Simulation summary

formula; symmetry; case; method; result
tetragonal Mn2Ir2Co2GaSi; P-4m2; -; HSE; "density of states within about 0.2 eV of the Fermi level 0.234 states/eV per atom; spin polarisation near the Fermi level 11.47 %; largest spin moment on one atom 3.786 μB"
orthorhombic Fe5Pt4Ni; Pmmm; +1.2% (001) biaxial strain; r²SCAN; "density of states within about 0.2 eV of the Fermi level 0.619 states/eV per atom; spin polarisation near the Fermi level -57.08 %; largest spin moment on one atom 3.307 μB; energy relative to the unstrained cell 4.771 meV/atom; mean in-plane stress, positive in tension 4.384 GPa"
HfFeNi6; P4/mmm; +2% uniaxial strain along [001]; GGA-PBEsol; "density of states within about 0.2 eV of the Fermi level 0.577 states/eV per atom; spin polarisation near the Fermi level -36.18 %; largest spin moment on one atom 3.037 μB; energy relative to the unstrained cell 2.291 meV/atom; uniaxial stress, positive in tension 3.366 GPa"
tetragonal BaPd2As2; P4/mmm; at 3 gigapascals; LDA; density of states within about 0.2 eV of the Fermi level 0.495 states/eV per atom
GdCoPb5; P4/mmm; +2% biaxial strain in the (001) plane; r²SCAN; "density of states within about 0.2 eV of the Fermi level 0.522 states/eV per atom; spin polarisation near the Fermi level -26.60 %; largest spin moment on one atom 7.144 μB; energy relative to the unstrained cell 3.659 meV/atom; mean in-plane stress, positive in tension 1.119 GPa"
orthorhombic Pd5Zn3; Cmmm; +3% (010) biaxial strain; GGA-PBEsol; "density of states within about 0.2 eV of the Fermi level 0.401 states/eV per atom; energy relative to the unstrained cell 14.40 meV/atom; mean in-plane stress, positive in tension 5.175 GPa"
monoclinic BaCaRh4In2; P2/m; -; LDA; density of states within about 0.2 eV of the Fermi level 0.767 states/eV per atom
trigonal SrFe2Se6; P-31m; -; r²SCAN; "density of states within about 0.2 eV of the Fermi level 0.375 states/eV per atom; spin polarisation near the Fermi level -38.09 %; largest spin moment on one atom 2.692 μB"
hexagonal CoN; P6_3mc; -; WC; "density of states within about 0.2 eV of the Fermi level 0.666 states/eV per atom; mean Fermi velocity 4.319 10⁵ m/s"
In3AlN3Sb; P3m1; -; r²SCAN+rVV10; density of states within about 0.2 eV of the Fermi level 0.181 states/eV per atom
orthorhombic HfGe2; Cmcm; -; vdW-DF3-opt2; density of states within about 0.2 eV of the Fermi level 0.271 states/eV per atom
rhombohedral AuAgPd2In; R3m; -; OFR2; density of states within about 0.2 eV of the Fermi level 0.420 states/eV per atom
tetragonal Tl2CuCl2Br2; I4/mmm; +2% (110) biaxial strain, out-of-plane dimension fixed; r²SCAN; "density of states within about 0.2 eV of the Fermi level 0.505 states/eV per atom; energy relative to the unstrained cell 3.531 meV/atom; mean in-plane stress, positive in tension 1.024 GPa"
monoclinic Mg3Y2Co2; C2/m; -; vdW-DF-C09; density of states within about 0.2 eV of the Fermi level 0.774 states/eV per atom
BaIn4As2; C2/m; -; GGA-PBEsol; density of states within about 0.2 eV of the Fermi level 0.414 states/eV per atom
MgNbFe2; Fm-3m; -; TPSS; "density of states within about 0.2 eV of the Fermi level 1.561 states/eV per atom; mean Fermi velocity 2.114 10⁵ m/s; spin polarisation near the Fermi level -48.61 %; largest spin moment on one atom 1.957 μB"